At the ωB97M-V/C-PCM//B3LYP-D4 level, water-induced Si–O bond scission in aqueous Si(OSiH3)(OH)2-OSiH3 (a molecular model of SiO2) (associative pathway in pure water, 6 extra explicit H2O) (remark: this method missed its lab check) shows a ΔG(separated reactants → reactant complex) at 25 °C of 11.9 kJ mol⁻¹, a relative free energy ΔG of the adduct IM1 at 25 °C (separated reactants taken as zero) of 78.2 kJ mol⁻¹, a ΔG‡(TS2, H transfer) measured from the separated reactants at 25 °C of 80.3 kJ mol⁻¹, a ΔG of the second intermediate vs. separated reactants (adduct, 25 °C) of 73.4 kJ mol⁻¹ and a ΔG_PC relative to isolated reactants (T = 25 °C) of 28.5 kJ mol⁻¹. At the optB88-vdW//rev-vdW-DF2 level, SiH3 on Me-amd-precovered Ni/Si-terminated NiSi(111) (1.9 Me-amd/nm²) (1.54 nm² cell, Me-amd: N,N'-dimethylacetamidinate) (remark: the same calculation in rev-vdW-DF2 missed its lab check on clean surfaces; the layer rearranges into a higher form than its reference, and a lower one may exist; the search may have missed a lower arrangement of the layer; the clean surface's cell may differ in width) shows a change in E_ads with respect to the pristine surface (positive = less strongly bound) of 0.18 eV. According to rev-vdW-DF2, the surface reaction CH3CCHC_ads → CH2CCHC_ads + H_ads on single-crystal Rh(100) (remark: this method missed its lab check) has an activation barrier relative to the adsorbed reactant of 0.60 eV. At the r²SCAN on r²SCAN+rVV10 geometries level, γ-InSe (R3m) with Cl on 3.12% of the Se sites (5.3×10²⁰ cm⁻³) (bulk layered crystal, periodic array of neutral dopants, site beside 3 In (in its layer's upper half, along z), at the undoped r2SCAN+rVV10 lattice, no spin-orbit coupling) (remark: not checked against measurements) shows a root-mean-square matrix element for electron scattering by dopants, multiplied by the cell volume, at wavevector transfer 0.94 Å⁻¹ and 0.76 eV from the band edge of 84 eV Å³. At the DFT (r2SCAN) level, N on a lattice site adjacent to an O interstitial defect in diamond-cubic Ge (Fd-3m, cubic) (at the measured lattice, charge +1, Cs symmetry, local vibrational mode: the 4th highest of 5, shared by the defect's O and N) shows a proportion of the vibrational mode's kinetic energy localised on the nitrogen of the defect of 0.63, a proportion of the vibrational mode's kinetic energy localised on the oxygen of the defect of 0.14, a kinetic energy fraction of the mode localized on a Ge neighbor at 1.81 Å from the defect O of 0.11, a kinetic energy fraction of the mode localized on a Ge neighbor at 1.75 Å from the defect O of 0.06, a kinetic energy fraction of the mode localized on a Ge neighbor at 2.05 Å from the defect N of 0.03 and a vibration angle of the defect's N atom from a ⟨100⟩ direction of 9 deg. According to hybrid DFT (HSE06), a Cu-on-Ti substitution in anatase (TiO2) (spin magnetic moments of 3 and 2 μB in charge states 0 and -1, respectively) (remark: the same atoms are lower as another defect; such energies were too low in their lab check) has a vertical emission energy for radiative capture of an electron by the defect in charge state 0 of 1.76 eV. At the LAK on r²SCAN geometries level, substitutionally Ga-doped MgZnO2 (Pmc21), Ga_Zn on 3.12% of the Zn sites, 6.6×10²⁰ cm⁻³ (periodically doped ordered alloy, neutral impurities, r2SCAN cell parameters from before doping, excluding SOC) (remark: not checked against measurements) shows an electron Fermi energy (E_F − E_c) from the unperturbed host band structure at the same carrier concentration of 0.740 eV and a density of states at the Fermi energy for a rigid-band model of the pristine host with equal electron density of 1.6e+21 per eV per cm³. At the r²SCAN ΔSCF on r²SCAN+rVV10 geometries level, a C atom (in CH3Cl2Si; bonded to 3 H and Si) of reacted SiMeCl3 (split into CH3Cl2Si (on Hf and O) and Cl (on Hf)) on pristine (-111) facet of m-HfO2 (θ = 0.76 nm⁻²) (remark: not checked against measurements; other products may be lower) shows a core-level C 1s binding-energy shift (relative to C bonded to 3 H and Si in gaseous SiMeCl3) of -0.75 eV, an initial-state part of the C 1s shift (relative to C bonded to 3 H and Si in gaseous SiMeCl3) of 0.25 eV and a final-state (screening) part of the C 1s shift (relative to C bonded to 3 H and Si in gaseous SiMeCl3) of -1.00 eV. According to G0W0@ωB97X-D3(BJ)//ωB97X-D3(BJ), gaseous Cu(OH)(Me-amd) (name: (N,N'-dimethylacetamidinato)(hydroxo)copper) (remark: not checked against measurements) has a BE of occupied level 25 (levels counted from the highest, degeneracies grouped) of 14.8 eV, a BE of occupied level 26 (levels counted from the highest, degeneracies grouped) of 14.9 eV, a BE of occupied level 27 (levels counted from the highest, degeneracies grouped) of 15.4 eV, a BE of occupied level 28 (levels counted from the highest, degeneracies grouped) of 15.8 eV, a BE of occupied level 29 (levels counted from the highest, degeneracies grouped) of 16.4 eV and a BE of occupied level 30 (levels counted from the highest, degeneracies grouped) of 16.5 eV. At the r²SCAN on r²SCAN+rVV10 geometries level, the reaction Si-O + HCl → Si-Cl + H-O of one molecule with one Si-O bond in amorphous La2Si2O7 (mean over 2 typical bonds) (remark: the same calculation in r2SCAN+rVV10 missed its lab check on reaction energies; a learned potential made the glass; the search is unsure in glasses with a metal; many such bonds gave no path; at some sites it includes a lasting rearrangement of the glass) shows an energy of reaction from the separated gas molecule and glass, negative when energetically favored of 2.33 eV. At the PBEsol on r²SCAN geometries level, Ta in solid solution in cubic Al2Pt (Fm-3m, cubic) (Δμ_i ≤ 0 and vacancy E_f ≥ 0 as the only bounds on the rich limits, no limits from other compounds) (remark: the same calculation in r2SCAN missed its lab check) shows an equilibrium activation energy Q for diffusion via Al vacancies in the Pt-rich limit, measured from its lowest-energy site of 2.43 eV and a Q (V_Al mechanism, equilibrium, Al-rich, from the most stable site) of 3.73 eV. At the rev-vdW-DF2 level, the band of the symmetric Mo-Si stretch of SiH bonded to three Mo (one mode per cell) at the reacting site after the step SiH4 → SiH3* + H* on bare Mo(110) (1.1 nm² cell) (remark: the product may have lower forms) shows a bond length averaged over the stretching bonds of 2.547 angstrom.